First-principles data

According to r2SCAN+rVV10, a single Mo adatom on Al(111) with 0.25 ML Ru substituted into the top layer (remark: the adatom is metastable, as it's lower once it enters or rearranges the surface; the adatom is partly embedded, or the surface buckles under it; functionals disagree on its spin; the added element's arrangement is assumed) has a place-exchange energy with a surface atom of -1.357 eV.
At the DFT-PBEsol level, a single Zn adatom on Rh(110) shows a place-exchange energy with a surface atom of 0.451 eV.